DFT results

According to DFT (r2SCAN), LiPbGaF6 (lithium lead gallium fluoride) in P-31c, #163 has a share of Pb s in the valence edge of 33 %.
According to r2SCAN+rVV10, PbMg2Cl6 (lead magnesium chloride) in P-31m, #162 has a share of Pb s in the valence edge of 20 %.
At the DFT (r2SCAN) level, PbHfF6 (lead hafnium fluoride) in Cmme, #67 shows a share of Pb s in the valence edge of 33 %.
At the DFT (r2SCAN) level, CsPbF3 (cesium lead fluoride) in R3c, #161 shows a share of Pb s in the valence edge of 36 %.
According to r2SCAN+rVV10, Cs2PbBr4 in I4/mmm has a share of Pb s in the valence edge of 27 %.